* F_O in low-density a-InGaZnO4 (5.53 g/cm³), mean over sites: r²SCAN (remark: a learned potential made the glass; not checked against measurements; some of its traps are shallow in r2SCAN, and may ionise in a larger cell) trap depth E_c − E_t (+/−) -0.71 eV
* pair of neutral He and Mg atoms in vacuum, lowest electronic state found, relative to the separate atoms: scalar-relativistic ωB97M-V (remark: not checked against measurements) pair potential V(r) at r = 2 Å 0.705 eV, pair potential V(r) at r = 2.2 Å 0.461 eV, pair potential V(r) at r = 2.4 Å 0.296 eV, pair potential V(r) at r = 2.6 Å 0.185 eV, pair potential V(r) at r = 2.8 Å 0.113 eV, pair potential V(r) at r = 3 Å 0.067 eV
* (-201) twin grain boundary in monoclinic HfO2: HSE06 (remark: not checked against measurements) grain-boundary energy, γ_GB 1.493 J/m2
* MgAl2O4 spinel [Fd-3m], Mo on Al's site: HSE06 (remark: less sure for a partly filled d or f shell; the host's gap may be too narrow) trap level E_t − E_v (0/−) 6.43 eV, trap depth E_c − E_t (0/−) 0.75 eV
* SiC [P63mc], C on Si's site at the single Shockley stacking fault (3,1) on (0001), 4H polytype, Zhdanov numbers counted towards the Si face, charge 0, relative to its cubic site in the bulk: r²SCAN (VASP) (remark: not checked against measurements) relative defect energy ΔE at a cubic (k) site 0.9 Å from the fault mid-plane towards the anion-polar face 0.017 eV, E_site at d = 1.6 Å from the fault center (cation-face side, hexagonal layer) 0.050 eV, relative defect energy ΔE at a cubic (k) site 3.5 Å from the fault mid-plane towards the anion-polar face -0.009 eV, E_site at d = 4.1 Å from the fault center (cation-face side, hexagonal layer) 0.027 eV, E_site at d = 14.2 Å from the fault center (cation-face side, hexagonal layer) 0.043 eV
* Hf adatom on freestanding 1T-PtSe2 (monolayer) with an isolated Pt vacancy: r²SCAN+rVV10 (remark: this method missed its lab check; may not be converged; the atom pulls one of the sheet's from its place; a much deeper state that heals the lattice may be missing) E_b at the lowest-energy site, relative to the free atom (positive = bound) 13.00 eV, adsorption energy at the most stable site relative to bulk Hf, negative if more stable than the bulk -6.32 eV
* tetragonal (P42/nmc) Hf0.5Zr0.5O2:Ba with Ba at a cation-site fraction of 6.25% and compensating V_O at an O-site fraction of 3.12%, clamped to the polar phase's (111) plane at +2% biaxial strain, in its own lowest orientation, one quasi-random Hf15Zr15Ba2O62 cell: r²SCAN+rVV10 (remark: the tetragonal cell is distorted, and is tetragonal only on average) effective coordination number around Ba 6.9, mean Ba bond length 2.601 Å, effective coordination number around Hf 6.3, mean Hf bond length 2.128 Å, effective coordination number around Zr 6.6, mean Zr bond length 2.162 Å
* gas-phase reaction TeH(CF3) → Te + CHF3: ωB97M-V//PBE0-D3(BJ) (remark: not checked against measurements; the products need a change of spin) enthalpy of activation at 298 K (one step) 204.6 kJ/mol, Gibbs activation energy of the one-step reaction at 298 K and 1 bar 205 kJ/mol, Gibbs activation energy of the one-step reaction at 500 K and 1 bar 206 kJ/mol, Gibbs activation energy of the one-step reaction at 700 K and 1 bar 208 kJ/mol
* gaseous Nb(NtBu)(NEt2)2, name: (tert-butylimido)bis(diethylamido)niobium: ωB97X-D3(BJ) minimum center–ligand bond length r(Nb–N) 1.755 Å, longest centre–ligand distance r_max(Nb–N) 2.003 Å, smallest angle between two Nb–N bonds at the same Nb atom 112 deg, largest nitrogen–niobium–nitrogen bond angle 128 deg
* Se-doped InP (F-43m, 3.1×10²⁰ cm⁻³, 1.56% of P sites substituted), periodic array of neutral dopants, at the undoped r2SCAN+rVV10 lattice, no spin-orbit coupling: LAK on r²SCAN geometries (remark: not checked against measurements) electron Fermi energy (E_F − E_c) from the unperturbed host band structure at the same carrier concentration 0.729 eV, rigid-band DOS at E_F of the host at the same n-type carrier concentration 2.4e+21 per eV per cm³
* gaseous MoCp2(OH)2, name: bis(cyclopentadienyl)dihydroxomolybdenum: ωB97M-V//ωB97X-D3(BJ) (remark: not checked against measurements; a ground state's spin is unsure) adiabatic electron affinity (AEA) for forming the rearranged anion 0.75 eV, vertical detachment energy of the rearranged anion 2.22 eV
* non-crystalline In–Ga–Zn oxide with [In]:[Ga]:[Zn] = 5:1:6, In atom (bonded to 4 O; to 5 O without the defect; 2.28 Å from the defect) at an O vacancy (charge 0; the missing O was bonded to 2 In and 2 Zn; nearest metals In at 1.6 Å, Zn at 1.8 Å, Zn at 2.1 Å, In at 2.3 Å and Ga at 3.7 Å): r²SCAN (remark: such values missed their lab check, which had only other elements; a learned potential made the glass) ¹¹⁵In quadrupolar coupling constant C_Q 221 MHz, asymmetry parameter η of the electric field gradient tensor 0.58